Calculated properties

Crystal; Space group; Theory; Remark; CBM effective mass [m_0]
NaCaBi; F-43m; SCAN; -; 0.14
BaSrMg4As4; C2/m; DFT (PBEsol); doubtful; 0.36
PbGaAlS4; P4/nbm; DFT (PBEsol); -; 0.21
Ag3TaSe2Te2; Cmm2; DFT (PBEsol); doubtful; 0.99
Na2CdZnP2; P-6m2; DFT (PBEsol); doubtful: the gap is so narrow that the bands may be inverted; 0.07
Mg2HgZnTeSe3; Pmm2; DFT (PBEsol); -; 0.10
HfTiRuPtSb2; Cc; r2SCAN meta-GGA; doubtful; 0.79
InGa4As2Sb3; Imm2; HISS; -; 0.06